Calculated properties

HSE06 run on LiZn2GaS4 (I-42m, No. 121) finished: computed band gap = 3.7 eV
r²SCAN run on BaMgSbF (P4/nmm) finished: lattice thermal conductivity along a at 300 K by the Boltzmann equation in r2SCAN = 4.31 W/(m K), lattice thermal conductivity along b at 300 K by the Boltzmann equation in r2SCAN = 4.31 W/(m K), lattice thermal conductivity along c at 300 K by the Boltzmann equation in r2SCAN = 2.49 W/(m K), free path beyond which half of the heat is carried at 300 K by the Boltzmann equation in r2SCAN = 23.0 nm, mean lattice thermal conductivity with one isotope of each element at 300 K by the Boltzmann equation in r2SCAN = 3.77 W/(m K), share of the heat-carrying phonons' scattering that is by four-phonon collisions at 300 K by the Boltzmann equation in r2SCAN = 7.8 %
r²SCAN run on orthorhombic perovskite erbium aluminate finished: electronic permittivity by r2SCAN = 3.78
BEEF-vdW run on CaAg2(CO3)2 (P-1, No. 2), compare: mixture (remark: relaxed again to a volume 10% larger than its try's) finished: formation energy in BEEF-vdW = -1.459 eV per atom, spread of the formation energy over BEEF-vdW's ensemble = 0.147 eV per atom, spread of the energy above the mixture of its competing phases = 9 meV per atom, share of the ensemble in which it lies below the mixture of its competing phases = 4 %